| crystal | symmetry | case | functional | result |
|---|---|---|---|---|
| changchengite (BiIrS) | - | substitutional As on the S site (AsS) | r2SCAN with HSE06 band edges | (0/−1) level relative to the valence band maximum 0.03 eV; (0/−1) level's depth below the conduction band minimum 1.38 eV |
| monoclinic Ac$_{3}$Si$_{2}$S$_{8}$I | C2/c | substitutional Zr on the Ac site (ZrAc), at (0.2, 0.38, 0.68), Wyckoff 8f | r2SCAN+rVV10 with HSE06 band edges | FWHM at 300 K of the luminescence from hole capture by a centre of charge 0 0.36 eV |